Q: What does DFT-HSE06 give for BaMnNiP2 [I-4m2]?
A: The atomic volume is 17.8 Å3/atom.

Q: What does DFT-PBEsol give for a neutral missing Mg atom (v<sub>Mg</sub>) (site 2 of 3) in Mg<sub>5</sub>Pt<sub>3</sub> [P-1] (32-atom cell)?
A: The mean outward displacement of first-shell atoms from the defect site is -0.003 angstrom and the largest displacement magnitude among host-lattice atoms is 0.521 angstrom.

Q: What does DFT-HSE06 give for RhPt<sub>3</sub> [R-3m] (remark: doubtful: it includes the strain energy of another functional's geometry)?
A: The E<sub>form</sub> is 0.00 eV per atom.

Task: estimate the r²SCAN+D4 result for a (10-10)-oriented CuAuO<sub>2</sub> surface [P6<sub>3</sub>/mmc] (5.2 Å film).
Answer: workfunction 6.02 eV

Q: What does DFT-HSE06 give for a neutral Ag-on-In antisite defect (Ag<sub>In</sub>) in Au<sub>4</sub>Ag<sub>5</sub>InSn<sub>2</sub> [P3m1] (48-atom cell)?
A: The D(E) averaged from about 0.4 eV below to about 0.4 eV above E<sub>F</sub> is 0.273 states/eV per atom.

Task: estimate the rev-vdW-DF2 result for La<sub>2</sub>AgAuGa<sub>4</sub> [Amm2].
Answer: D(E) averaged from about 0.4 eV below to about 0.4 eV above E<sub>F</sub> 0.410 states/eV per atom

Q: What does DFT-PBEsol give for a neutral Pt-on-Al antisite (next to 6 Al and 8 Ni) in PtNi5Al6 [Pmmm] (24-atom cell)?
A: The D(E) averaged from about 0.4 eV below to about 0.4 eV above E<sub>F</sub> is 0.480 states/eV per atom.

Q: What does revTPSS give for a sheet of Sc<sub>2</sub>SbAsSTe<sub>5</sub> (remark: doubtful)?
A: The EA is 4.66 eV.

Q: What does DFT-HSE06 give for a (010)-oriented Fe<sub>2</sub>AgS<sub>3</sub> surface [P2<sub>1</sub>/c] (9.2 Å film) (remark: doubtful)?
A: The workfunction is 5.85 eV.

Q: What does optB88-vdW give for Ag<sub>8</sub>Sn<sub>3</sub> [C2/m]?
A: The D(E) averaged from about 0.4 eV below to about 0.4 eV above E<sub>F</sub> is 0.307 states/eV per atom.

Task: estimate the r²SCAN+rVV10 result for a neutral missing Te atom (v<sub>Te</sub>) (site 2 of 5) in Pd<sub>4</sub>Te<sub>5</sub>S<sub>3</sub> [P3m1] (36-atom cell, from the pure elements).
Answer: defect formation enthalpy ΔH<sub>f</sub> 0.81 eV

Q: What does DFT-HSE06 give for a neutral Ti-on-Zr antisite in ZrTiCSe [P63mc] (32-atom cell)?
A: The D(E) averaged from about 0.4 eV below to about 0.4 eV above E<sub>F</sub> is 0.231 states/eV per atom.